Calculated properties

Crystal, Case, Functional, Remark, Result
nitrogen vacancy near the Si₃N₄/GaN(11̄00) interface, "depth in GaN = 0.5 Å relative to interface 2, first-shell neighbours 3×Ga, 1×Si", HSE06, one site in one model; this method missed its lab check, "effective correlation energy U (negative for negative-U behavior), charge state 0 0.03 eV; effective correlation energy U (negative for negative-U behavior), charge state -1 1.77 eV; effective correlation energy U (negative for negative-U behavior), charge state -2 -0.15 eV"
AlF(N(CH₃)₂)3(ads) on Al-terminated ZrAl₃(110) in the D0₂₃ structure, -, r²SCAN+rVV10//rev-vdW-DF2, the same calculation in rev-vdW-DF2 missed its lab check, "formation energy referenced to solid Al and gas-phase CH₄, NH₃, HF and H₂ 0.85 eV"